r²SCAN+rVV10 predicts that Bi2InTe4 (R-3m, No. 166) has a ρ of 7.41 g/cc, an energy above the convex hull of competing phases of 36 meV per atom, an atomisation energy per atom of 2.79 eV per atom and a Fermi-level density of states of 0.52 per eV per atom.

r2SCAN meta-GGA predicts that the (201) facet of alpha-NbPt3 has a vacuum work function of 5.04 eV.

r2SCAN meta-GGA predicts that Sr3GeN3 (R-3, No. 148) has a G of 42 GPa and a modulus of elasticity in tension of 105 GPa.

r²SCAN+rVV10 predicts that KUBr6 (R-3, No. 148) has a calculated energy gap of 1.56 eV.

r2SCAN meta-GGA gives the (10-14) facet of ordered Hf0.5Zr0.5N (R-3m, No. 166) a r²SCAN adsorption energy of F of -2.588 eV.

r2SCAN meta-GGA gives Fe3CoAl4 (P4/mmm, No. 123) a G of 99 GPa and a modulus of elasticity in tension of 243 GPa.

r2SCAN meta-GGA predicts that a neutral N monovacancy in ScHf2N3 (P-3m1, No. 164) has a ΔM_tot per vacancy of 0.00 μB.

r2SCAN meta-GGA gives the (001) facet of NdMg12 (I4/mmm, No. 139) a surface energy σ of 0.81 J m-2.